Calculated properties

## AuBi3 (P4/mmm)
GGA-PBE results
remark: doubtful
density of states within about 0.2 eV of the Fermi energy: 0.436 states/eV per atom
mean magnitude of the group velocity on the Fermi surface: 10.77 10⁵ m/s
relative total energy (Fm-3m phase taken as zero): 12.34 meV/atom

## Bh-ordered CoPt
DFT-LDA results
density of states within about 0.2 eV of the Fermi energy: 1.013 states/eV per atom
mean magnitude of the group velocity on the Fermi surface: 3.602 10⁵ m/s
degree of spin polarisation around E_F: -63.56 %
maximum local spin moment: 1.857 μ_B
measured: CoPt (CuAuI type, P4/mmm): ordered moment 1.6 μB (for Co, atomically ordered)

## RuIr2Co (C2/m)
BLYP results
density of states within about 0.2 eV of the Fermi energy: 1.182 states/eV per atom
mean magnitude of the group velocity on the Fermi surface: 4.210 10⁵ m/s
degree of spin polarisation around E_F: -5.67 %
maximum local spin moment: 1.099 μ_B

## MoReSe4 (Cm), under uniaxial strain of -2.4% in the [100] direction
rev-vdW-DF2 results
density of states within about 0.2 eV of the Fermi energy: 0.444 states/eV per atom
strain energy E_s: 1.887 meV/atom
σ_uniaxial (tensile > 0): -1.170 GPa

## CuSn3O4 (P4mm), external pressure of 1.5 GPa
DFT-LDA results
density of states within about 0.2 eV of the Fermi energy: 0.213 states/eV per atom

## MnFeCo2 (I-4m2), keeping the MnFePt2 lattice
GGA-PBEsol results
density of states within about 0.2 eV of the Fermi energy: 1.569 states/eV per atom
mean magnitude of the group velocity on the Fermi surface: 1.620 10⁵ m/s
degree of spin polarisation around E_F: -15.94 %
maximum local spin moment: 3.085 μ_B

## TiHfCN (P4/mmm), under biaxial strain of +1.5% in the (001) plane, other dimensions fixed
optB88-vdW results
density of states within about 0.2 eV of the Fermi energy: 0.302 states/eV per atom
mean magnitude of the group velocity on the Fermi surface: 6.501 10⁵ m/s
strain energy E_s: 10.42 meV/atom
average in-plane stress (tensile positive): 9.669 GPa

## Pt3SSe5 (P3m1), +2% biaxial strain parallel to (0001)
PBE+D3(BJ) results
density of states within about 0.2 eV of the Fermi energy: 0.225 states/eV per atom
strain energy E_s: 8.822 meV/atom
average in-plane stress (tensile positive): 3.771 GPa

## C15 SrPd2
GGA-PBE results
density of states within about 0.2 eV of the Fermi energy: 0.457 states/eV per atom

## Mn2FeNi3 (Pmmm)
GGA-PBE results
density of states within about 0.2 eV of the Fermi energy: 1.194 states/eV per atom
degree of spin polarisation around E_F: 37.63 %
maximum local spin moment: 2.363 μ_B

## Ga2Al2N3As (P3m1), under uniaxial strain of +1% in the [11-20] direction
r2SCAN+rVV10 results
density of states within about 0.2 eV of the Fermi energy: 0.128 states/eV per atom

## η2-AlCu (C2/m), initial space group C2/m
DFT-LDA results
density of states within about 0.2 eV of the Fermi energy: 0.197 states/eV per atom

## Li3Al2 (R-3m), +3.6% biaxial strain parallel to (11-20)
PBE+D3 results
density of states within about 0.2 eV of the Fermi energy: 0.200 states/eV per atom

## Ba2NbTiO6 (P4/mmm), +5.4% shear strain between [100] and [001]
GGA-PBEsol results
density of states within about 0.2 eV of the Fermi energy: 0.199 states/eV per atom
strain energy E_s: 12.58 meV/atom
shear stress: 5.700 GPa

## L10 MgIn, -2% biaxial strain parallel to (110)
PW91 results
density of states within about 0.2 eV of the Fermi energy: 0.405 states/eV per atom
mean magnitude of the group velocity on the Fermi surface: 12.62 10⁵ m/s

## Na3Sb (Pmm2)
GGA-PBEsol results
remark: doubtful
density of states within about 0.2 eV of the Fermi energy: 0.218 states/eV per atom
mean magnitude of the group velocity on the Fermi surface: 6.773 10⁵ m/s

## EuTe (Fm-3m)
GGA-PBE results
remark: doubtful
density of states within about 0.2 eV of the Fermi energy: 0.045 states/eV per atom
degree of spin polarisation around E_F: 97.17 %

## ReSSe, 2D sheet, keeping the WSSe lattice
r²SCAN results
density of states within about 0.2 eV of the Fermi energy: 0.718 states/eV per atom
degree of spin polarisation around E_F: 84.53 %
maximum local spin moment: 0.641 μ_B

## GaAlNAs (R3m), +1% strain along the [0001] axis, no transverse cell relaxation
r²SCAN results
density of states within about 0.2 eV of the Fermi energy: 0.130 states/eV per atom

## Hf2P (P-62m), -3% biaxial strain parallel to (0001)
GGA-PBE results
remark: doubtful
density of states within about 0.2 eV of the Fermi energy: 0.482 states/eV per atom

## PtNiSi4 (R-3m)
GGA-PBEsol results
density of states within about 0.2 eV of the Fermi energy: 0.326 states/eV per atom

## Pt2Mo-type VNi2, under uniaxial strain of -1% in the [100] direction
GGA-PBEsol results
density of states within about 0.2 eV of the Fermi energy: 0.828 states/eV per atom
mean magnitude of the group velocity on the Fermi surface: 3.611 10⁵ m/s
strain energy E_s: 0.777 meV/atom
σ_uniaxial (tensile > 0): -2.389 GPa

## VNbC2 (P-6m2), on the lattice of TaNbC2
GGA-PBE results
density of states within about 0.2 eV of the Fermi energy: 0.325 states/eV per atom

## V2CP MAX phase (P63/mmc)
r²SCAN results
density of states within about 0.2 eV of the Fermi energy: 0.414 states/eV per atom